Computed values

The ligand transfer F* + Al(CH3)3 → CH3* + AlF(CH3)2, which hands CH3 to a top Sc atom (originally bonded to 6 F) on ScF3(100) at its sixfold site (1.62 nm² cell) was studied in r2SCAN+rVV10, where its length of the C–Sc bond formed in the reaction, in the product geometry equals 2.17 Å.